Calculated properties

When ZnO (zinc oxide) [P6_3mc] (hexagonal wurtzite, compressive loading parallel to [2-1-10], cell otherwise free to deform) is calculated with RPBE, the σ_true (compression positive) at compressive strain ε = 0.8% is 0.94 GPa, the σ_true (compression positive) at compressive strain ε = 2% is 2.37 GPa, the σ_true (compression positive) at compressive strain ε = 4% is 4.80 GPa, the σ_true (compression positive) at compressive strain ε = 6% is 7.38 GPa, the σ_true (compression positive) at compressive strain ε = 8% is 10.1 GPa and the σ_true (compression positive) at compressive strain ε = 10% is 13.0 GPa.